Computed values

At the r2SCAN level, W2Si [P4/nmm] shows a formation energy from the elements of -0.15 eV per atom. According to r2SCAN, SnAlTi6O [Pmn21] has a formation energy from the elements of -0.93 eV per atom. At the r2SCAN level, CeLa2PN5 [P4/ncc] shows a formation energy from the elements of -1.47 eV per atom. At the r²SCAN+rVV10 level, BeCu2GeSe4 [I-42m] shows a formation energy from the elements of -0.42 eV per atom. According to r2SCAN, Pd15Te4 [P213] (no spin) has a formation energy from the elements of -0.21 eV per atom. At the HSE06 level, NaRuO4 [I41/a] shows a formation energy from the elements of -0.95 eV per atom. According to r2SCAN, AuIrMn2 [P4/nmm] has a formation energy from the elements of -0.36 eV per atom. According to PBEsol, Ba6Sr4La2Cu3O6N6 [Fmmm] has a formation energy from the elements of -1.56 eV per atom. At the r2SCAN level, Ba6Mg20In3 [Imm2] shows a formation energy from the elements of -0.18 eV per atom. At the r²SCAN+rVV10 level, Cu3Y3Sb4 [I-43d] shows a formation energy from the elements of -0.85 eV per atom. At the r²SCAN+rVV10 level, In8Zn6PbSe20 [I-4] shows a formation energy from the elements of -0.68 eV per atom. According to PBEsol, BaPdSi [P213] has a formation energy from the elements of -0.78 eV per atom. According to r2SCAN, BaTe4 [P21/c] has a formation energy from the elements of -0.83 eV per atom. At the r2SCAN level, Nb2ZrC2 [R-3m] shows a formation energy from the elements of -0.74 eV per atom. At the r²SCAN+rVV10 level, Ba19Se21 [P-1] shows a formation energy from the elements of -2.24 eV per atom. At the r²SCAN+rVV10 level, Ba2Si2Te [I-42d] shows a formation energy from the elements of -0.93 eV per atom.